At the PET-OMat-S (machine-learned potential) level, Fe4Co5Ni (P4/mmm) shows a Hill-averaged shear modulus G_H of 67.92 GPa, a polycrystalline Young's modulus (Hill) of 180.7 GPa, an elastic tensor component C11 of 216.3 GPa, an elastic tensor component C12 of 171.1 GPa, an elastic tensor component C13 of 155.1 GPa and an elastic tensor component C33 of 207.4 GPa.
At the DFT-PBEsol level, ordered Ge0.5Sn0.5Si2N4 (P1) (-1.2% uniaxial strain along [100]) shows a largest Si–ligand distance in the first coordination shell of 1.812 Å and an average Poisson strain of 0.252 %.
According to DFT-PBEsol, CsPbI3 (P4/mbm) (on the lattice of CsSnI3) has a directionally averaged hole effective mass (harmonic mean) of 0.165 m_e.
At the DFT-PBE level, KAgAlF5 (Pmmm) (+3.38% shear strain between [001] and [100]) shows a m_e* of 0.65 m_e.